optPBE-vdW run on ordered Hf0.5Zr0.5STe (No. 156) finished: mean atomic volume = 28.1 Å³ per atom
DFT-HSE06 run on intermetallic Pd3In (No. 221), [110] axis strained uniaxially by +0.8% finished: mean atomic volume = 16.1 Å³ per atom
DFT-r2SCAN run on Ba2Zn2GeSn (P-6m2) (remark: doubtful) finished: intrinsic resistivity at 300 K = 65.8 μΩ·cm
DFT-r2SCAN run on Sr2ZnNAs (No. 11) finished: softest optical mode frequency at q = 0 (negative if unstable) = 67.70 1/cm, Tr(κL)/3 at 300 K = 3.783 W/m-K, direction-averaged lattice contribution to the thermal conductivity at 300 K with every element isotopically pure = 3.818 W/m-K
r²SCAN+SOC run on Zr2N2S (I4/mmm) finished: formation energy per atom = -1.78 eV/atom
DFT-r2SCAN run on MgCd2O3 (P-3m1), -1.5% biaxial strain in the (0001) plane finished: mean atomic volume = 11.7 Å³ per atom
DFT-r2SCAN run on IrPdCuGa (F-43m), +2% biaxial strain in the (001) plane, other dimensions held (remark: without LO-TO splitting) finished: highest optical phonon frequency at Γ = 194 1/cm
PBEsol+DMFT run on HfVP (P-62m) finished: calculated band-gap energy = 0.00 eV
DFT-r2SCAN run on intermetallic BaMg2Pt (No. 160) finished: in-plane ρ0 × λ (⊥ c) = 15.66 10⁻¹⁶ Ω m², (ρλ)_c = 25.62 10⁻¹⁶ Ω m²
PET-OMAD-S (machine-learned potential) run on Mo3NbN4 (I4/mmm) finished: mean atomic volume = 10.1 Å³ per atom
PET-OMAD-S (machine-learned potential) run on CsRbS (R-3m) finished: arithmetic mean of the Voigt and Reuss shear moduli = 5.93 GPa, aggregate Young's modulus Y (VRH) = 15.81 GPa, C11 = 22.40 GPa, C12 = 11.71 GPa, C13 = 12.71 GPa, C33 = 22.65 GPa
DFT-r2SCAN run on 2H-silicon carbide (No. 186), +2.4% biaxial strain parallel to (11-20) finished: softest optical mode frequency at q = 0 (negative if unstable) = 268.5 1/cm, relative permittivity εr (electronic contribution, averaged over directions) = 6.728, mean long-wavelength refractive index = 2.594 [lab value: unstrained SiC (2H, P63mc): electronic permittivity = 6.84 (along c), refractive index = 2.6686 (at 500 nm)]
BEEF-vdW run on intermetallic La2CuAu (No. 38), keeping the La2PtAu lattice finished: DOS within ~0.2 eV of EF = 1.029 states/eV per atom, Fermi velocity averaged over the Fermi surface = 2.818 10⁵ m/s
DFT-PBEsol run on iron cobalt germanide (Fe2CoGe) (No. 123), -1% biaxial strain parallel to (100) finished: DOS within ~0.2 eV of EF = 0.894 states/eV per atom, Fermi velocity averaged over the Fermi surface = 1.845 10⁵ m/s, degree of spin polarisation around EF = -60.46 %, largest atomic spin magnetic moment = 2.295 μB, total energy per atom referenced to zero strain = 0.907 meV per atom, average in-plane stress (tensile positive) = -1.195 GPa
HISS+SOC run on Ca6HfSe2S6 (Fm-3m) finished: softest optical mode frequency at q = 0 (negative if unstable) = 87.93 1/cm
DFT-r2SCAN run on hcp iron, +1.5% biaxial (11-20) strain at constant perpendicular cell length finished: softest optical mode frequency at q = 0 (negative if unstable) = 232.7 1/cm